I-42d CuInTe2(110) on Fm-3m PbS(110) by r2SCAN+rVV10 with HSE06 band edges => VBO (film − the substrate) 0.162 eV, CBO (film − the substrate) 0.549 eV
cubic ZnS(110)/rhombohedral Sb2Te3(0001) heterostructure by r2SCAN+rVV10 with HSE06 band edges => VBO (film − the substrate) -1.77 eV, CBO (film − the substrate) 1.43 eV